Computed values

[r2SCAN+D3(BJ)-ATM] Ga4Al3N3P4 (Cm), S replacing N (next to 4 Al), 1-in-9 replacement: calculated HOMO-LUMO energy gap ΔE_HL = 0.000 eV
[HSE06] Ag3SbS2Se2 (C2): calculated HOMO-LUMO energy gap ΔE_HL = 0.884 eV
[HSE06] In3Ga3Al2Sb8 (Cm), neutral Ga vacancy (site 1 of 3), 48-atom cell: calculated HOMO-LUMO energy gap ΔE_HL = 0.000 eV
[HSE06] pyrite-type zinc peroxide, Nb replacing Zn, 1-in-8 replacement: calculated HOMO-LUMO energy gap ΔE_HL = 1.813 eV, net μ_spin per cell = 3 μ_B, highest spin magnetic moment among all atomic sites = 0.792 μ_B
[BEEF-vdW] Ga4P2AsSb (Pm), neutral Sb-on-As antisite, 32-atom cell (remark: doubtful: the k-points may have missed a band edge, or a crossing of bands): calculated HOMO-LUMO energy gap ΔE_HL = 0.119 eV
[HISS] FrCoF3 (P6_3/mmc), Fe replacing Co, 1-in-6 replacement: calculated HOMO-LUMO energy gap ΔE_HL = 3.510 eV, net μ_spin per cell = 19 μ_B, highest spin magnetic moment among all atomic sites = 3.645 μ_B
[HSE06] Cu3Nb2O8 (P-1), Sc replacing Cu (site 2 of 2), x_Sc = 16.7% (remark: not the ground state): calculated HOMO-LUMO energy gap ΔE_HL = 1.946 eV, net μ_spin per cell = 4 μ_B, highest spin magnetic moment among all atomic sites = 0.758 μ_B
[MS-B86bl] BiRhF6 (R-3), Si replacing Bi, 1-in-4 replacement: calculated HOMO-LUMO energy gap ΔE_HL = 0.000 eV
[HSE06] TiSnPt2S8 (P2/m), neutral antisite Sn on the S sublattice (site 4 of 4), 24-atom host supercell (remark: doubtful: the moment doesn't fit the electron count, so bands are partly filled on this k-mesh): calculated HOMO-LUMO energy gap ΔE_HL = 0.000 eV, net μ_spin per cell = 0.750 μ_B, highest spin magnetic moment among all atomic sites = 0.397 μ_B
[PBEsol] tetragonal SrHfO3 (I4/mcm), Cd substituting for Sr, 1 in 8 (remark: doubtful: the cell's symmetry or starting geometry may have kept it from a lower structure): calculated HOMO-LUMO energy gap ΔE_HL = 3.472 eV
[MS-B86bl] zircon-type hafnium orthosilicate, Ru replacing Si, 1-in-8 replacement: calculated HOMO-LUMO energy gap ΔE_HL = 0.466 eV
[LDA] GeBiSbTe4 (P2), neutral interstitial Sb, 28-atom host supercell: calculated HOMO-LUMO energy gap ΔE_HL = 0.000 eV
[r2SCANh] MgVSiO5 (Cc), neutral Si-on-V antisite, 32-atom cell: calculated HOMO-LUMO energy gap ΔE_HL = 2.238 eV, net μ_spin per cell = 3 μ_B, highest spin magnetic moment among all atomic sites = 0.842 μ_B
[r2SCANh] NbSe2IBr (P-1), Te replacing I, 1-in-6 replacement: calculated HOMO-LUMO energy gap ΔE_HL = 0.946 eV, net μ_spin per cell = 1 μ_B, highest spin magnetic moment among all atomic sites = 0.482 μ_B
[optB88-vdW] ZnGaBi (F-43m), neutral H interstitial, 24-atom cell: calculated HOMO-LUMO energy gap ΔE_HL = 0.000 eV
[LDA] Sn2GeSi9 (Pmm2), neutral missing Si atom (site 5 of 9), 48-atom host supercell: calculated HOMO-LUMO energy gap ΔE_HL = 0.000 eV
[HISS] CuGaW2O8 (C2/c), N replacing O (next to 1 Cu and 2 W), 1-in-32 replacement: calculated HOMO-LUMO energy gap ΔE_HL = 1.128 eV, net μ_spin per cell = 1 μ_B, highest spin magnetic moment among all atomic sites = 0.836 μ_B
[sX-LDA] Sb4Te3 (C2/m), Mn replacing Sb (site 4 of 4), 1-in-24 replacement (remark: doubtful: the moment doesn't fit the electron count, so bands are partly filled on this k-mesh): calculated HOMO-LUMO energy gap ΔE_HL = 0.000 eV, net μ_spin per cell = 4.501 μ_B, highest spin magnetic moment among all atomic sites = 4.687 μ_B
[r2SCAN+D3(BJ)] Ti3Sn12S15P2Se13 (Cm), large pair separation (remark: doubtful: the moment doesn't fit the electron count, so bands are partly filled on this k-mesh): calculated HOMO-LUMO energy gap ΔE_HL = 0.000 eV
[HSE06] U3O8 (uranium(V,VI) oxide) (Cmcm), Er replacing U (site 1 of 3), 1-in-12 replacement: calculated HOMO-LUMO energy gap ΔE_HL = 1.746 eV, net μ_spin per cell = 8 μ_B, highest spin magnetic moment among all atomic sites = 2.970 μ_B
[HSE06] Ca3SiO (Imma), Ti replacing Ca (11-fold site), x_Ti = 8.33% (remark: doubtful: the moment doesn't fit the electron count, so bands are partly filled on this k-mesh): calculated HOMO-LUMO energy gap ΔE_HL = 0.000 eV, net μ_spin per cell = 1 μ_B, highest spin magnetic moment among all atomic sites = 1.053 μ_B
[PBEsol] In7GaP4As4 (Pmm2), neutral missing In atom (site 2 of 4), 32-atom host supercell: calculated HOMO-LUMO energy gap ΔE_HL = 0.000 eV
[HSE06] Mg2Cd2STe3 (Pm), Cl replacing S, 1-in-4 replacement: calculated HOMO-LUMO energy gap ΔE_HL = 0.000 eV
[PBE0] Ga2Al2B3P7 (Cm), neutral missing B atom (site 1 of 3), 42-atom host supercell (remark: doubtful: the moment doesn't fit the electron count, so bands are partly filled on this k-mesh): calculated HOMO-LUMO energy gap ΔE_HL = 0.000 eV, net μ_spin per cell = 1.5 μ_B, highest spin magnetic moment among all atomic sites = 0.230 μ_B
[PBEsol] chalcopyrite cadmium silicon arsenide, Mo replacing Cd, x_Mo = 25%: calculated HOMO-LUMO energy gap ΔE_HL = 0.000 eV
[HSE12] ZrTiSe2Te2, neutral antisite Te on the Se sublattice in a sheet, 36-atom host supercell: calculated HOMO-LUMO energy gap ΔE_HL = 0.055 eV
[LC-ωPBE] orthorhombic perovskite ScVO3, neutral F in an interstitial position, 40-atom host supercell: calculated HOMO-LUMO energy gap ΔE_HL = 6.315 eV, net μ_spin per cell = 15 μ_B, highest spin magnetic moment among all atomic sites = 1.673 μ_B
[HISS] Ba2LaRuO6 (P-1), Y replacing Ba, 1-in-6 replacement (remark: not the ground state): calculated HOMO-LUMO energy gap ΔE_HL = 1.556 eV, net μ_spin per cell = 8 μ_B
[TM] Ga4Al2P3Sb3 (P3m1), neutral antisite Ga on the Al sublattice (next to 3 P and 1 Sb), 36-atom host supercell: calculated HOMO-LUMO energy gap ΔE_HL = 0.000 eV
[r2SCAN] β-lead(IV) oxide (P4_2/mnm), Se replacing O, 1-in-16 replacement: calculated HOMO-LUMO energy gap ΔE_HL = 0.175 eV
[HSE12s] CaInO2Cl (C2/m), neutral In vacancy, 30-atom cell: calculated HOMO-LUMO energy gap ΔE_HL = 2.304 eV, net μ_spin per cell = 3 μ_B, highest spin magnetic moment among all atomic sites = 0.875 μ_B
[HSE06] LiCl (lithium chloride) (P6_3/mmc), neutral H in an interstitial position, 48-atom host supercell: calculated HOMO-LUMO energy gap ΔE_HL = 3.451 eV, net μ_spin per cell = 1 μ_B, highest spin magnetic moment among all atomic sites = 0.584 μ_B